DFT results

formula, space group, functional, net spin moment [μ_B/atom]
PbF2 (plumbous fluoride), "P4_12_12, tetragonal", DFT (PBE), 0.00
Be2Rh3U, "P6/mmm, hexagonal", DFT (PBE), 0.33
B20 cobalt monosilicide, "P2_13, cubic", r2SCAN+rVV10, 0.00
B27 hafnium monoboride, -, DFT (PBE), 0.00